Computed values

CsKPdCl4 (space group Pmmm), +1.5% biaxial strain parallel to (001) | HSE06 | theoretical band gap Eg: 3.26 eV
Ga2Al2AsN3 (space group P3m1) | r²SCAN | formation energy from the elements: -0.82 eV atom⁻¹
BaNi3Ga2 (space group P6/mmm) | r²SCAN | mean atomic volume: 16.5 Å³/atom
ZnAs2 (space group I4122) | GGA-PBEsol (remark: without LO-TO splitting) | highest phonon wavenumber at q = 0 (without LO–TO splitting): 258 cm-1